Computed values

- ferroelectric orthorhombic HfO$_2$, +1.2% shear strain between [100] and [010]: HSEsol calculated minimum direct band gap 6.137 eV [experimental value: unstrained HfO2 (phase not stated): smallest direct gap = 5.9 eV]
- Hf3N4 (C2/m), -1.5% biaxial strain in the (001) plane: DFT-PBEsol minimum optical phonon frequency ω$_{min}$ at the Γ point (imaginary modes negative) 101.7 cm^-1
- intermetallic Nb$_2$NiAl$_3$ (P6$_3$/mmc): hybrid DFT (HSE06) atomic volume 14.7 Å³/atom
- SrBiAsO6 (P312), +1.2% biaxial strain in the (0001) plane: DFT (r2SCAN) atomic volume 14.4 Å³/atom
- magnesium carbide MgC$_2$ (P4$_2$/mnm), +1% biaxial strain in the (001) plane, other dimensions held: DFT (r2SCAN) mean nearest-neighbour distance 1.561 Å, shortest C nearest-neighbour distance 1.247 Å, longest center-to-vertex distance in the C coordination polyhedron 1.247 Å
- Ca$_2$TeI$_2$ (R$\bar{3}$m): r2SCAN+rVV10 ρ 4.154 g/cm^3, mean nearest-neighbour distance 3.137 Å, a-axis lattice constant 4.478 Å, c-axis lattice parameter 31.88 Å, average Ca-site bond length (6 nearest neighbors) 3.151 Å
- intermetallic Cd$_3$In (Pm$\bar{3}$m): r2SCAN+SOC DOS near E$_F$ (about ±0.2 eV) 0.315 states/eV per atom, Fermi-surface average of v$_F$ 14.17 10⁵ m/s
- calcium cadmium vanadium oxide CaCdVO$_4$ (Cm): r2SCAN+D3(BJ) electron effective mass 2.56 m₀
- Mn2Al3In (Fmmm): DFT (r2SCAN) atomic volume 17.8 Å³/atom
- Li$_6$S$_2$Se (I4/mmm): PBEsol+D3 (remark: doubtful: it includes the strain energy of another functional's geometry) ΔE$_f$ -1.38 eV atom⁻¹
- δ′-NbN (P6$_3$/mmc): WC ΔE$_f$ -1.53 eV atom⁻¹ [experimental value: NbN (phase not stated): formation enthalpy = -59 kcal/mol (298 K)]
- scandium aluminum oxide ScAlO$_3$ (R$\bar{3}$): r2SCAN+D3(BJ)-ATM ΔE$_f$ -3.56 eV atom⁻¹